Simulation summary

LDA predicts that Sn$_{3}$SbO$_{4}$F$_{3}$ [R3, no. 146] has a hole conductivity effective mass (directional harmonic mean) of 1.960 mₑ. M11 predicts that Cs2FeCdC6N6 [Fm-3m] has a calculated E$_{gap}$ of 10.07 eV. r²SCAN gives BaSr3Li3AgAs4 [Cm] a compression modulus of 45 GPa. mBEEF predicts that B11 TiAg has a D(E) averaged from about 0.2 eV below to about 0.2 eV above E$_{F}$ of 0.493 states/eV per atom.